CsCu3Zn2V2O10Cl in C2 / r2SCAN shifted to the HSE06 gap / refractive index extrapolated to infinite wavelength: 1.95 / ε<sub>∞</sub>: 3.79 / index of refraction at 589 nm: 2.02 / double refraction at long wavelengths: 0.009 / Δn(589 nm): 0.035 / Abbe's number: 16